SrCaAuZn [No. 38] was studied in hybrid DFT (HSE06), where its density of states within about 0.2 eV of the Fermi energy equals 0.555 states/eV per atom and its mean Fermi speed equals 4.939 10⁵ m/s. Within r2SCAN+SOC, orthorhombic platinum monogermanide is found to have a density of states within about 0.2 eV of the Fermi energy of 0.244 states/eV per atom.